Calculated properties

amorphous InGaZnO4 generated with a cooling rate of 3 K/ps, Ga atom (with a share of the trapped electrons; neighbours O at 1.86, 1.90 and 1.97 Å; nearest metal In at 2.72 Å; 3.58 Å from the defect) at interstitial H (charge -1; as a hydroxyl; nearest metals Ga at 2.6 Å, Ga at 2.6 Å, Zn at 3.1 Å, Zn at 3.1 Å and Zn at 3.2 Å) by r2SCAN ΔSCF (remark: not checked against measurements; a learned potential made the glass; metals trap two of the electrons, and in HSE06 such forms are almost never as stable as charge +1; includes a lasting rearrangement of the glass; without the cell's charged background, about 0.2 eV higher per unit of positive charge) → Ga 2p XPS binding energy shift vs. the mean over Ga atoms in the defect-free film -0.21 eV
gas-phase BS homolysis to B and S by B2GP-PLYP-D3(BJ)//ωB97X-D3(BJ) (remark: not checked against measurements) → bond cleavage energy at 0 K 5.73 eV
Re (space group P63/mmc), Co migration by the vacancy mechanism, on Re's site, paired with a vacancy of Re by r2SCAN (remark: not checked against measurements) → migration barrier Em (∥ [001]) 1.78 eV, Em (3D), upper bound 1.80 eV, E_saddle,max (solute hops) − E_min (solute–vacancy pair) 1.78 eV, impurity–vacancy binding energy (positive if attractive) 0.09 eV
rock salt-type AlN:Yb (25% of cations), fully relaxed, single Al36Yb12N48 SQS by r2SCAN (remark: the same calculation in r2SCAN+rVV10 missed its lab check) → total energy difference with respect to the wurtzite phase 350.4 meV per formula unit
the reaction MoO2Br2* → MoO2Br* + Br* on Mo(110) precovered with 7.1 CH3 per nm², 1.12 nm² cell by r2SCAN+rVV10//rev-vdW-DF2 (remark: the same calculation in rev-vdW-DF2 missed its lab check on clean surfaces' barriers; only an estimate, as no saddle converged) → transition-state energy relative to the adsorbed reactant 0.67 eV, transition-state energy referenced to the vapour-phase reactant -3.07 eV, TS energy shift, covered minus clean surface, gas-referenced 2.68 eV
clean 2×1-reconstructed Si(001) surface, band of the bend of SiH bonded to two Si and Sn (the higher in wavenumber of 2 such; one mode per cell) at the reacting site after the step SiH4(g) → SiH3* + H* (at the two atoms of one dimer (bare Si and bare Sn)), in-plane cell area of 2.4 nm² by rev-vdW-DF2 (remark: not checked against measurements; the product may have lower forms) → infrared intensity per cell for polarization perpendicular to the surface 0.0 km/mol
trigonal Hg3NbF6 (space group P-31m), at the r2SCAN equilibrium geometry by LAK (remark: without dispersion, so weakly bound layers or chains may lie too far apart) → ρ₀λ product along a (constant mean free path approximation) 16.5 ×10⁻¹⁶ Ω m², ρλ along the c axis at constant λ 188000 ×10⁻¹⁶ Ω m², resistivity × mean free path (constant MFP, based on direction-averaged conductivity) 24.7 ×10⁻¹⁶ Ω m²
bare CoSi2(111) slab whose topmost trilayer is Si–Co–Si, O atom (bonded to S, and to Si of the surface; one of 2 alike) of intact adsorbed SO2, coverage 0.91 × 10¹⁴ cm⁻² by r2SCAN+rVV10 → bond distance R(O–S) 1.63 Å, adsorbate–substrate bond distance d(O–Si) 1.75 Å, vertical distance above the highest heavy atom of the adsorbate-free surface 1.6 Å